Computed values

Compound, Space group, System, Functional, Remark, Result
magnesium silicide (Mg2Si), No. 129, "(100) surface, 8.3 Å thick film", mBEEF, doubtful: it includes the strain energy of another functional's geometry, specific surface energy 0.7 J/m2
IrPt4Pd3, C2/m, "neutral Pd vacancy (next to 4 Pd and 8 Pt), 32-atom cell", optB88-vdW, -, density of states within about 0.4 eV of the Fermi energy 1.438 states/eV per atom
Ga2AlB2As5, No. 160, "Cd_Ga center (site 2 of 2), 1-in-6 replacement", r²SCAN, doubtful, total magnetization of the cell 0.157 Bohr magnetons; highest spin moment of any atom 0.027 Bohr magnetons
Pt4Sn, No. 74, -, rMS-RPBEl, doubtful: it includes the strain energy of another functional's geometry, ΔHf -0.2 eV per atom
BiInSb6Te12, No. 1, -, HSE06+D3(BJ), -, computed largest spacing between adjacent energy levels near the Fermi level 0.415 eV; computed electronic gap between occupied and empty levels 0.415 eV
LiScI4, No. 12, -, r2SCAN+D3(BJ), doubtful, directional harmonic mean hole mass ⟨1/mh*⟩⁻¹ 0.961 m₀
MoCr2, No. 194, "neutral C_i center, supercell of 36 atoms", r2SCAN+rVV10, -, density of states within about 0.4 eV of the Fermi energy 1.098 states/eV per atom
Sc2MnRh3, Cmmm, -, GGA-PBEsol, -, atomic volume 15 Å³ per atom